Calculated properties

reaction Rh(CO)(N2)(g) + e⁻ → Rh(CO)⁻(g) + N2(g) by r²SCAN-D4//ωB97X-D3(BJ) (remark: not checked against measurements) → thermochemical threshold at 0 K -0.41 eV
dissociative electron attachment to gas-phase ScCl3(OH2) yielding Cl⁻ and ScCl2(OH2) by B2GP-PLYP-D3(BJ)//ωB97X-D3(BJ) (remark: not checked against measurements) → thermochemical threshold at 0 K 1.77 eV
the gas-phase dissociative ionization e⁻ + HOCl → ClO + H⁺ + 2 e⁻ by CCSD(T)//ωB97X-D3(BJ) (remark: not checked against measurements) → thermochemical threshold at 0 K 17.64 eV
gas-phase electron–CHF2OCH3 collision process yielding the CH3OCHF⁺ fragment ion, a neutral F atom and 2 free electrons, parent molecule: difluoromethyl methyl ether by CCSD(T)//ωB97X-D3(BJ) → thermochemical threshold at 0 K 12.13 eV
gas-phase dissociative ionization e⁻ + Rh(hfac)(C2H4)2 → Rh(hfac)(C2H4)⁺ + C2H4 + 2 e⁻, hfac: hexafluoroacetylacetonato by ωB97M-V//ωB97X-D3(BJ) (remark: not checked against measurements) → thermochemical threshold at 0 K 9.57 eV
gas-phase dissociative ionization e⁻ + BH3(NMe3) → BH3 + NMe3⁺ + 2 e⁻ by PBE0-D3(BJ)//ωB97X-D3(BJ) (remark: not checked against measurements) → thermochemical threshold at 0 K 9.15 eV
gas-phase dissociative ionization e⁻ + SnH2(OMe2) → SnH(OMe2)⁺ + H + 2 e⁻ by PBE0-D3(BJ)//ωB97X-D3(BJ) (remark: not checked against measurements) → thermochemical threshold at 0 K 8.64 eV
the gas-phase dissociative ionization e⁻ + AlMe(acac) → AlMe⁺ + acac + 2 e⁻, acac: acetylacetonato by ωB97M-V//ωB97X-D3(BJ) (remark: not checked against measurements) → thermochemical threshold at 0 K 11.59 eV